CaPtAu2Ga4 (space group R-3m) / r2SCAN / average Bader charge of Ca 1.46 e / average Bader charge of Pt -1.32 e / average Bader charge of Au -1.06 e / average Bader charge of Ga 0.49 e
La2AgSi3 (space group Fmmm) / r2SCAN / average Bader charge of La 1.47 e / average Bader charge of Ag -0.81 e / average Bader charge of Si -0.71 e
Mg3Pd2Ga7 (space group C2/c) / r2SCAN / average Bader charge of Mg 1.57 e / average Bader charge of Pd -1.47 e / average Bader charge of Ga -0.25 e
U2RhSi3 (space group P6/mmm) / r2SCAN / average Bader charge of U 1.53 e / average Bader charge of Rh -1.35 e / average Bader charge of Si -0.57 e
Rb2Bi(IO3)5 (space group Aem2) / r2SCAN / average Bader charge of Rb 0.89 e / average Bader charge of Bi 2.12 e / average Bader charge of I 2.69 e / average Bader charge of O -1.16 e
triclinic Ag2Mo2O7 / r2SCAN / average Bader charge of Ag 0.77 e / average Bader charge of Mo 2.77 e / average Bader charge of O -1.01 e
orthorhombic perovskite BaHfS3 / r2SCAN / average Bader charge of Ba 1.50 e / average Bader charge of Hf 2.26 e / average Bader charge of S -1.25 e
C4H12Si (space group Pnma) / r2SCAN+rVV10 / average Bader charge of Si 2.93 e / average Bader charge of C -0.78 e / average Bader charge of H 0.02 e
AgFeP2O7 (space group P21/c) / r2SCAN+U / average Bader charge of Ag 0.76 e / average Bader charge of Fe 2.08 e / average Bader charge of P 3.88 e / average Bader charge of O -1.52 e
CrCmS3 (space group Pnma) / r2SCAN / average Bader charge of Cr 1.39 e / Bader partial charge averaged over Cm sites 1.86 e / average Bader charge of S -1.09 e
CeNiZn (space group P-62m) / r2SCAN / average Bader charge of Ce 1.23 e / average Bader charge of Ni -0.93 e / average Bader charge of Zn -0.30 e
Mg5Sn4Bi (space group P4/mmm) / r2SCAN / average Bader charge of Mg 1.46 e / average Bader charge of Sn -1.51 e / average Bader charge of Bi -1.27 e
Ca2BiCrO6 (space group P21/m) / r2SCAN+U / average Bader charge of Ca 1.60 e / average Bader charge of Bi 2.59 e / average Bader charge of Cr 1.89 e / average Bader charge of O -1.28 e
Sc5Mg3 (space group Cmmm) / r2SCAN / average Bader charge of Sc 0.14 e / average Bader charge of Mg -0.23 e
LiCo6Ge6 (space group P6/mmm) / r2SCAN / average Bader charge of Li 0.88 e / average Bader charge of Co -0.16 e / average Bader charge of Ge 0.02 e
Y2PS (space group P4/mmm) / r2SCAN / average Bader charge of Y 1.81 e / average Bader charge of P -1.99 e / average Bader charge of S -1.62 e